Calculated properties

formula, symmetry, theory, K_0 [GPa]
Fe21O23, "P1, No. 1", r2SCAN+U, 161